Simulation summary

the RPA on two polymorphs predicts that KAuO2 (Cmcm) has a change in the energy above the starting phase on going from DFT to RPA of 0.0 meV/atom and a RPA relative energy (starting structure as zero) of 0.0 meV/atom.

the RPA on two polymorphs gives wurtzite MgTe a change in the energy above the starting phase on going from DFT to RPA of 0.0 meV/atom and a RPA relative energy (starting structure as zero) of 0.0 meV/atom.

the RPA on two polymorphs predicts that fluorite-type F<sub>2</sub>Pb has a change in the energy above the starting phase on going from DFT to RPA of 0.0 meV/atom, a RPA relative energy (starting structure as zero) of 0.0 meV/atom and an additional stabilization from the RPA relative to the starting structure of 0.0 meV/atom.